First-principles data

HgPt2Se3 [P-3m1]; DFT-r2SCAN; N(EF) 0.12 per eV per atom
HgGa2O4 [Fd-3m]; DFT-r2SCAN; calculated minimum vertical gap between the valence and conduction bands 1.19 eV; calculated E_gap with SO coupling 1.08 eV
Ba4SrInAl5 [P-6m2]; DFT-r2SCAN; G 16.7 GPa; Young's modulus 42.0 GPa; Poisson's coefficient ν 0.26; density 4.15 g cm⁻³; bulk modulus B 28.3 GPa; universal elastic anisotropy index 0.30
Sr2YGaCr2O7 [Ima2]; r2SCAN+U; formation energy relative to the convex hull 58 meV per atom; density 5.28 g cm⁻³
monoclinic PrSc3(BO3)4; DFT-r2SCAN; mean Bader atomic volume of praseodymium 17.4 Å3; mean Bader atomic volume of scandium 8.4 Å3; mean Bader atomic volume of boron 1.5 Å3; mean Bader atomic volume of oxygen 14.4 Å3
ZrNi2P2 [P-3m1]; DFT-r2SCAN; real part ε1 of the complex permittivity for 633 nm light 2.2; imaginary permittivity ε″ at 633 nm 14
Cu2Ag5 [I4/mmm]; DFT-r2SCAN; bare plasma frequency ωpl 8.50 eV; root mean square (RMS) electron velocity on the Fermi surface 12.7 ×10⁵ m/s; ρ·λ 8.87 ×10⁻¹⁶ Ω m²; lowest plasma frequency ωp 8.35 eV; maximum Drude plasma frequency 8.58 eV; ρλ product along the best axis 8.51 ×10⁻¹⁶ Ω m²
FeO3 [C2/m]; DFT-HSE06; calculated energy band gap 2.8 eV
CdSnVF6 [P-31c]; r2SCAN+U; in-plane electron effective mass m*ab 0.75 m_0; electron m* (∥ c) 0.67 m_0
troilite (FeS) [P-62c]; DFT-r2SCAN; magnetic moment per atom 0.0 Bohr magnetons per atom
NaPdH2 [P4/mmm]; DFT-r2SCAN; light transmittance τv of a 10 nm layer 52 %; width of the hyperbolic frequency range 0.00 eV; avg. Im ε_inter for λ from 800 to 2500 nm 1.7
Cd6SnO8 [Fm-3m]; DFT-HSE06; calculated energy band gap 1.4 eV
CaAg2SiTe4 [I222]; r2SCAN+rVV10; σ_abs/V for a small spherical nanoparticle in water at λ = 400–700 nm 5.1 μm²/μm³; σ_abs/V for a small spherical nanoparticle in water at λ = 700–1350 nm 0.57 μm²/μm³
K4Y3ThS8 [R-3m]; r2SCAN+rVV10; Fermi-level DOS including spin-orbit effects 0.29 per eV per atom
Na3Tb2ScTe6 [C2/m]; r2SCAN+rVV10; tellurium 5p band centre (filled states only, valence band top at zero) -1.98 eV
C7H5BrN2 [P21/c]; r2SCAN+rVV10; CBM effective mass 4.20 m_0
Yb3Pt2Ga9 [Immm]; DFT-r2SCAN; CIE L* 81; CIELAB red-green coordinate a* -1; CIELAB b* 2; colour coordinate C* (CIELAB) 2
HfPdSi [P21/m]; DFT-r2SCAN; enthalpy of formation -1.0 eV per atom
Ca3MgRh8 [R3m]; DFT-r2SCAN; volume per atom 17 Å3/atom
MgTi2NiIr2Al2 [P-4m2]; DFT-r2SCAN; ratio of bulk modulus to shear modulus 2.09; vl 5.75 km s⁻¹; vt 3.11 km s⁻¹; Debye sound velocity vD 3.47 km s⁻¹; θ_Debye 426 K; glass limit of κ_lat 1.1 W/m-K
Mg14NbSn [Amm2]; DFT-r2SCAN; N(EF) 0.39 per eV per atom
AgRuF5 [C2/c]; r2SCAN shifted to the HSE06 gap; refractive index along the b axis at 589 nm 1.90; index of refraction at 589 nm for light polarized 11° from the c-axis 1.92; n(589 nm) at 33° from the a axis 2.09
MoI3 [P63/mcm]; r2SCAN+U+rVV10; in-plane electron effective mass m*ab 2.6 m_0; electron m* (∥ c) 0.73 m_0
Ca3Ag3SiP2 [P-62m]; DFT-r2SCAN; σ_abs/V for a small spherical nanoparticle in water at λ = 400–700 nm 7.5 μm²/μm³; σ_abs/V for a small spherical nanoparticle in water at λ = 700–1350 nm 8.2 μm²/μm³